Calculated properties

H2 adsorbed on O-Ru(PhEt)(Et-chd·H)* on a-SiO2 (4.1 OH per nm²), formed by reaction of Ru(PhEt)(Et-chd) with O-H* (1.45 nm² periodic slab, gas held at 10 Pa) was studied in transition-state theory on ωB97M-V//r2SCAN+rVV10 (remark: not checked against measurements; one patch of a glass that a learned potential made; the precursor's own reaction is doubtful; the slab has a lower form), where its log10 of the equilibrium fractional coverage by the intact molecule, ignoring reactions (250 °C) equals -7.9.